First-principles data

Task: estimate the r2SCAN meta-GGA result for (100) cleavage through a layer of substitutional Mn on Cu sites in copper (Cu) (space group Fm-3m) (3.92 Mn per nm² or 1 per 4 primitive cells of the plane, neutral cell, cut between atomic planes 1.79 Å apart).
Answer: cleavage stress σ at an opening of 2.2 Å (unrelaxed) 4.89 GPa

Task: estimate the r2SCAN meta-GGA result for cleavage along the (100) plane of tantalum monophosphide (TaP) (space group I4$_{1}$md) (NbAs-type structure, a cut that shares one atomic plane's atoms between the two sides, with P outermost on one side and Ta and P on the other) (remark: r2SCAN probably overstates the clean faces' magnetism).
Answer: cleavage stress σ at an opening of 1.4 Å (unrelaxed) 25.2 GPa, cleavage stress σ at an opening of 1.9 Å (unrelaxed) 12.2 GPa, cleavage stress σ at an opening of 2.6 Å (unrelaxed) 3.71 GPa and cleavage stress σ at an opening of 3.6 Å (unrelaxed) 0.90 GPa